Calculated properties

Calculations on triclinic NaHF(BF4) [P-1, #2] with r²SCAN yield an energy of formation of -2.79 eV/atom. With DD-RSH-CAM with spin-orbit coupling, we obtain for orthorhombic ordered PbBr0.5Cl1.5 [Pmc21, #26] a calculated excess of the least direct gap over the band gap by DD-RSH-CAM of 0.30 eV. Calculations on cubic intermetallic LiSc2Ga [Fm-3m, #225] with r²SCAN yield a net moment of 0.09 μB/atom. With r²SCAN+rVV10, we obtain for ZrNb6C [I4/mmm] a density of 8.07 g/cm³, an energy above competing phases of 47 meV/atom, a cohesive energy of 7.01 eV/atom and a states at Fermi level of 1.01 per eV per atom. Calculations on hexagonal intermetallic Th7Os3 [P63mc, #186] with r²SCAN yield a density of 13.22 g/cm³, an energy above competing phases of -51 meV/atom, a cohesive energy of 6.94 eV/atom and a states at Fermi level of 0.92 per eV per atom. Calculations on LuBeGa [P63/mmc] with r²SCAN yield a density of 8.28 g/cm³, an energy above competing phases of 39 meV/atom, a cohesive energy of 4.12 eV/atom and a states at Fermi level of 0.40 per eV per atom. Calculations on rhombohedral Y2CF2 [R-3m, #166] with r²SCAN+rVV10 yield an energy of formation of -2.65 eV/atom. Calculations on tetragonal ZnGa2GeAs4 [I-4, #82] with a fit to the RPA's screening (on r²SCAN's bands) yield an inverse range of the screening of 1.20 Å⁻¹. Calculations on tetragonal iron cobalt arsenide FeCoAs [P4/nmm, #129] with r²SCAN yield a net moment of 1.54 μB/atom. Calculations on Ba2Cr2N5 [I213] with r²SCAN yield a largest atomic moment of 0.40 μB, a magnetisation of 0.08 T, a size of the spin polarisation at Fermi level of 100 % and a lead of parallel spins over the best other order of 28 meV per magnetic atom. With r²SCAN+D4, we obtain for C2N2S2 [C2] a volume of 20.1 Å³/atom. With r²SCAN, we obtain for tetragonal silver bismuth fluoride AgBiF4 [P4/mmm, #123] a density of 7.16 g/cm³ and a cohesive energy of 3.56 eV/atom. Calculations on rhombohedral sodium bismuth telluride NaBiTe2 [R-3m, #166] with HSEsol yield a calculated band gap of 1.55 eV. Calculations on monoclinic lanthanum copper selenide LaCuSe2 [P21/c, #14] with r²SCAN yield an energy to give off solid Se of 0.61 eV per Se atom and a mass that the first step gives off as Se of 11.0 %. Calculations on monoclinic manganese iron arsenide MnFe3As4 [P21/m, #11] with r²SCAN yield a volume of 14.7 Å³/atom. Calculations on tetragonal LiSnTeI [P4/nmm, #129] with r²SCAN+rVV10 yield a volume of 30.1 Å³/atom. Calculations on hexagonal Nb3C14Te6 [P-6, #174] with r²SCAN+rVV10 yield a volume of 17.3 Å³/atom. With r²SCAN, we obtain for U5ON3 [P3m1] (remark: the magnetic order is undecided) a largest atomic moment of 1.73 μB, a magnetisation of 0.19 T, a size of the spin polarisation at Fermi level of 6 % and a lead of parallel spins over the best other order of -7 meV per magnetic atom. With r²SCAN, we obtain for cubic sodium tungsten oxide Na2WO4 [Fd-3m, #227] an electronic permittivity by r2SCAN of 2.69. With GGA-PBE, we obtain for monoclinic K2LiSbS3 [Cc, #9] a net moment of 0.00 μB/atom. With r²SCAN+U, we obtain for cubic vanadium bromide VBr4 [P-43m, #215] a volume of 38.3 Å³/atom. Calculations on trigonal lithium manganese chromium chloride LiMnCrCl6 [P312, #149] with r²SCAN yield a largest atomic moment of 4.42 μB, a magnetisation of 0.00 T and a lead of parallel spins over the best other order of -5 meV per magnetic atom. Calculations on monoclinic LaSBr [P21/c, #14] with r²SCAN yield an electronic permittivity by r2SCAN of 4.92. Calculations on rhombohedral potassium indium chromium oxide KInCr2O8 [R-3, #148] with HSE yield a calculated band gap of 4.06 eV.